Calculated properties

r2SCAN+D3(BJ) run on TiSn4S5Se5 (space group Cm) finished: hole mass (harmonic mean over directions) = 0.480 m_e
optB88-vdW run on ZrTaS2Te2 (space group P3m1), neutral Ta on the Zr site, relative to the pure elements, supercell of 24 atoms (remark: doubtful: it includes the strain energy of another functional's geometry) finished: formation energy = 1.7 eV
LDA run on Al2Te2BrI (space group Cm), P substituting for Te (site 1 of 2), 1 of 12 replaced finished: substitution energy = 1.4 eV
PBEsol run on (001)-oriented InSb surface (space group P4_2/mnm), slab thickness = 11.6 Å finished: electron affinity = 4.3 eV; vs experimental value: InSb (cubic, F-43m): electron affinity = 4.59 eV